{"formula": "D019 Fe₃Ga", "case": "Co-for-Fe substitution, 1 out of 18", "xc": "optPBE-vdW", "remark": "doubtful: it includes the strain energy of another functional's geometry", "ΔE_sub [eV]": -0.05}
{"formula": "ordered In₀.₈Ga₀.₂Te₀.₆Se₀.₄", "sg": "R3̄m", "xc": "PET-OMat-S (machine-learned potential)", "lowest zone-centre optic mode frequency (negative when imaginary) [cm⁻¹]": 29.01}
{"formula": "WFe₄Zn", "sg": "F4̄3m", "case": "neutral Fe vacancy, pure-element reservoirs, 24-atom supercell", "xc": "HSE06", "remark": "doubtful: it includes the strain energy of another functional's geometry", "formation energy E_f [eV]": 0.74}
{"formula": "Y₂Al(001) surface", "sg": "Pnma", "case": "d_slab = 4.7 Å", "xc": "optB88-vdW", "vacuum work function [eV]": 2.70}